Crystal  Space group  Functional  Change in cohesive energy on going from DFT to diffusion QMC [eV atom⁻¹]
Be2AlF7  R-3  diffusion Monte Carlo on cohesion (with LDA's fixed nodes, against r2SCAN)  -0.04